Computed values

## Ru in P63/mmc, Ta on Ru's site at the prismatic ⟨a⟩ edge dislocation, Burgers vector 1/3⟨11-20⟩, line along [0001], glide plane (1-100), one defect per 8.5 Å of line
RPBE on PBEsol geometries results
remark: the same calculation in r2SCAN missed its lab check in other metals
binding energy to the dislocation (positive if they attract): 1.02 eV

## molybdenum in Im3̄m, Mg solute substituting for Mo at the edge dislocation with Burgers vector 1/2⟨111⟩, Burgers vector 1/2⟨111⟩, line along ⟨112⟩, glide plane (110), one defect per 7.7 Å of line
PBEsol results
remark: the same calculation in r2SCAN missed its lab check in other metals
binding energy to the dislocation (positive if they attract): 0.67 eV

## elemental silicon in Fd3̄m, interstitial Cu in the core of the full 60° dislocation, Burgers vector 1/2⟨110⟩, line along ⟨110⟩, glide plane (111), core structure: glide set, with a 5/7 ring and its core atoms paired along the line, one defect per 15.4 Å of line
dielectric-dependent r²SCAN hybrid on r²SCAN geometries results
remark: the same calculation in r2SCAN missed its lab check
binding energy to the dislocation (positive if they attract, charge +1): 0.47 eV

## Al in Fm-3m, S on Al's site at the 1/2⟨110⟩ edge dislocation, Burgers vector 1/2⟨110⟩, line along ⟨112⟩, glide plane (111), one defect per 9.8 Å of line
PBEsol results
remark: the same calculation in r2SCAN missed its lab check
binding energy to the dislocation (positive if they attract): 0.64 eV

## gallium(III) arsenide in F4̄3m, Ga_As at the As core of the 30° Shockley partial dislocation, Burgers vector 1/6⟨112⟩, line along ⟨110⟩, glide plane (111), core structure: glide set, with its core atoms paired along the line, one defect per 16.0 Å of line
HSE06 on r²SCAN geometries results
remark: the same calculation in r2SCAN missed its lab check in Si; includes the potential of a charged line, which depends on the cell
binding energy to the dislocation (positive if they attract, Fermi level 0.12 eV above the valence band): 1.37 eV
binding energy to the dislocation (positive if they attract, Fermi level 0.93 eV above the valence band): 1.27 eV

## gallium(III) nitride in P6₃mc, magnesium on the gallium sublattice at a threading mixed dislocation with b = 1/3⟨11-23⟩, Burgers vector 1/3⟨11-23⟩, line along [0001], glide plane (1-100), lowest core structure found, one defect per 10.4 Å of line
HSE06 on r²SCAN geometries results
remark: the same calculation in r2SCAN missed its lab check in Si; may not be converged with the cell's size; an atom probe ranks the edge and mixed cores the other way
binding energy to the dislocation (positive if they attract, charge -1): 0.97 eV

## Ge in Fd-3m, C on Ge's site at the 90° Shockley partial, Burgers vector 1/6⟨112⟩, line along ⟨110⟩, glide plane (111), core structure: glide set, with the double-period reconstruction, one defect per 16.1 Å of line
r2SCAN results
remark: this method missed its lab check in Si
binding energy to the dislocation (positive if they attract, Fermi level 0.02 eV above the valence band): 0.78 eV
binding energy to the dislocation (positive if they attract, Fermi level 0.24 eV above the valence band): 0.78 eV

## C in Fd-3m, C vacancy at the perfect 60° dislocation, Burgers vector 1/2⟨110⟩, line along ⟨110⟩, glide plane (111), core structure: glide set, with a 5/7 ring and its core atoms paired along the line, one defect per 10.1 Å of line
r2SCAN results
remark: this method missed its lab check in Si
binding energy to the dislocation (positive if they attract, Fermi level at mid-gap, charge 0 at the core and -1 in the bulk): 4.29 eV
binding energy to the dislocation (positive if they attract, charge 0): 4.67 eV
binding energy to the dislocation (positive if they attract, charge -1): 3.61 eV